Calculated properties

r2SCAN+rVV10 predicts that the etch step *Ga + *NH2 + HF(g) → *Ga-F + NH3(g) (HF turning NH2 into NH3; once the site has reacted with 1 HF) on GaN(10-10), with one OH on each top Ga and one H on each top N (0.99 nm² cell) has a newly formed Ga–F bond distance in the product state of 1.95 Å.
r2SCAN+rVV10 gives the etch step *Ga + *OH + HF(g) + H2O(g) → *Ga-F + H2O(g) + H2O(g) (HF turning OH into H2O, with H2O as the proton's relay) on GaAs(110), with one OH on each top Ga and one H on each top As (cell area 1.35 nm²) (remark: the surface is metastable, as it has a lower form) a d(Ga–F) of the new bond in the product of 1.77 Å.